Computed values

With DFT-r2SCAN, we obtain for the (100) surface of PbGaO(BO3) in Pnma (ending in O (out of 3 O) over B, 2 O (out of 3 O) and O) an occupied surface-state level above the bulk VBM of 0.68 eV and a direction-averaged surface stress (tensile positive) of -0.8 N/m.
With DFT-r2SCAN, we obtain for the (130) La3AlO6 surface in Cmc21 (O termination above La) an occupied surface-state level above the bulk VBM of 0.46 eV, a depth of empty surface states below the conduction band minimum of 0.82 eV and a direction-averaged surface stress (tensile positive) of 0.3 N/m.
With DFT-r2SCAN, we obtain for the (101) surface of marcasite LiO2 in Pnnm (ending in O over Li) an occupied surface-state level above the bulk VBM of 0.31 eV and a direction-averaged surface stress (tensile positive) of 0.7 N/m.
With DFT-r2SCAN, we obtain for the (100) surface of MgCd2O3 in Cmc21 (ending in Cd over O) an occupied surface-state level above the bulk VBM of 0.12 eV and a direction-averaged surface stress (tensile positive) of 0.0 N/m.
Calculations on the (021) surface of Ta2O5 in Pbam (ending in O over TaO) with DFT-r2SCAN yield an occupied surface-state level above the bulk VBM of 0.34 eV and a direction-averaged surface stress (tensile positive) of 0.5 N/m.
With DFT-r2SCAN, we obtain for the (10-1) KHTeOF4 surface in P21 (a half layer of F termination above a half layer of F and Te) an occupied surface-state level above the bulk VBM of 0.24 eV and a direction-averaged surface stress (tensile positive) of 0.1 N/m.
Calculations on the (001) face of cesium triborate (CsB3O5) in P212121 (a half layer of O termination above B, a half layer of O, O, Cs, B, B, O, O, O, O, B, B, Cs, O, 2 O, B, B, 2 O and O) with DFT-r2SCAN yield an occupied surface-state level above the bulk VBM of 1.82 eV and a direction-averaged surface stress (tensile positive) of -0.2 N/m.
Calculations on the (10-2) Cu(O2)F3 surface in P2/m (a half layer of Cu termination above OF) with r2SCAN+rVV10 yield an occupied surface-state level above the bulk VBM of 0.11 eV and a direction-averaged surface stress (tensile positive) of 0.1 N/m.
Calculations on the (001) Sr3SbP surface in Pnma (2 Sr termination above Sr) with r2SCAN+rVV10 yield an occupied surface-state level above the bulk VBM of 0.15 eV and a direction-averaged surface stress (tensile positive) of 0.2 N/m.
Calculations on the (001) Lu2ZnO4 surface in C2/m (O termination above Lu) with DFT-r2SCAN yield an occupied surface-state level above the bulk VBM of 0.20 eV and a direction-averaged surface stress (tensile positive) of 1.2 N/m.
Calculations on the (011) surface of La4Al2O9 in P21/c (ending in O over O and 2 Al) with DFT-r2SCAN yield an occupied surface-state level above the bulk VBM of 0.79 eV, a depth of empty surface states below the conduction band minimum of 0.69 eV and a direction-averaged surface stress (tensile positive) of 0.8 N/m.
With DFT-r2SCAN, we obtain for the (110) face of CaAlO(BO3) in Ccc2 (Ca termination above O and B) an occupied surface-state level above the bulk VBM of 0.24 eV, a depth of empty surface states below the conduction band minimum of 0.38 eV and a direction-averaged surface stress (tensile positive) of 0.1 N/m.
With DFT-r2SCAN, we obtain for the (11-1) InCrO4F surface in C2/m (O (out of CrO) termination above Cr (out of CrO) and 2 O) an occupied surface-state level above the bulk VBM of 0.40 eV and a direction-averaged surface stress (tensile positive) of 0.5 N/m.
With DFT-r2SCAN, we obtain for the (0001) Sc6IrO12 surface in R-3 (3 O termination above 3 O and 3 Sc) an occupied surface-state level above the bulk VBM of 0.14 eV and a direction-averaged surface stress (tensile positive) of 2.9 N/m.
With DFT-r2SCAN, we obtain for the (001) Al2CS surface in I-42d (a half layer of Al termination above CS) an occupied surface-state level above the bulk VBM of 1.10 eV, a depth of empty surface states below the conduction band minimum of 0.68 eV and a direction-averaged surface stress (tensile positive) of -0.5 N/m.
Calculations on the (103) InSbSe3 surface in Pnma (Se termination above Sb, Se, 2 Se, Se, InSe and Sb) with r2SCAN+rVV10 yield an occupied surface-state level above the bulk VBM of 0.11 eV, a depth of empty surface states below the conduction band minimum of 0.60 eV and a direction-averaged surface stress (tensile positive) of 0.4 N/m.
Calculations on the (105) surface of Ba5Se4S in Immm (ending in Ba5Se4S over Ba5Se4S) with r2SCAN+rVV10 yield an occupied surface-state level above the bulk VBM of 0.17 eV and a direction-averaged surface stress (tensile positive) of 0.7 N/m.
Calculations on the (121) face of yttrium scandate (YScO3) in Pnma (O termination above 2 O, O and O) with DFT-r2SCAN yield an occupied surface-state level above the bulk VBM of 0.36 eV, a depth of empty surface states below the conduction band minimum of 0.17 eV and a direction-averaged surface stress (tensile positive) of 0.9 N/m.
With r2SCAN+rVV10, we obtain for the (010) Rb2Se3 surface in Cmc21 (Rb termination above Rb and 2 Se) an occupied surface-state level above the bulk VBM of 0.24 eV and a direction-averaged surface stress (tensile positive) of 0.1 N/m.
With DFT-r2SCAN, we obtain for the (110) MgVN2 surface in P2/c (N termination above Mg) an occupied surface-state level above the bulk VBM of 0.16 eV and a direction-averaged surface stress (tensile positive) of 0.0 N/m.
Calculations on the (100) BiRhS surface in P213 (BiS termination above Rh) with DFT-r2SCAN yield an occupied surface-state level above the bulk VBM of 0.20 eV, a depth of empty surface states below the conduction band minimum of 0.16 eV and a direction-averaged surface stress (tensile positive) of 0.0 N/m.
Calculations on the (100) ordered MgSnAs0.5P1.5 surface in C2 (a half layer of P termination above MgSn) with r2SCAN+rVV10 yield an occupied surface-state level above the bulk VBM of 0.54 eV, a depth of empty surface states below the conduction band minimum of 0.45 eV and a direction-averaged surface stress (tensile positive) of 1.0 N/m.
Calculations on the (11-2) face of ferric titanate (Fe2TiO5) in C2/c (O termination above O) with r2SCAN+U yield an occupied surface-state level above the bulk VBM of 0.45 eV and a direction-averaged surface stress (tensile positive) of 0.9 N/m.
With r2SCAN+rVV10, we obtain for the (101) Sn2(BF4)F3 surface in Pnma (2 F termination above B) an occupied surface-state level above the bulk VBM of 0.13 eV, a depth of empty surface states below the conduction band minimum of 0.11 eV and a direction-averaged surface stress (tensile positive) of 0.2 N/m.